Within DD-RSH-CAM, a substitutional C impurity at the N site (C$_\text{N}$) (site 1 of 4) in GaAl$_{6}$N$_{7}$ in Imm2 (14.3% C substitution) (remark: doubtful: the moment doesn't fit the electron count, so bands are partly filled on this k-mesh) is found to have a calculated largest spacing between adjacent energy levels near the Fermi level of 0.608 eV, a calculated energy gap between occupied and unoccupied states of 0.000 eV, a total spin magnetic moment of the cell of 0.600 μ_B and a max. atomic spin moment m$_{s}$ of 0.247 μ_B.